DFT results

[PBEsol on HSE06 geometries] MgO, lithium atom occupying a magnesium lattice site complexed with a lithium atom occupying a magnesium lattice site, charge state 0, spin S = 1, roughly D2h local symmetry (remark: HSE06, which gave the structure, may spread the hole too far; not a gapped ground state in this method): net spin magnetization summed over all Li sites = 0.00 electrons, net spin magnetization summed over all Mg sites = -0.02 electrons, net spin magnetization summed over all O sites = 2.03 electrons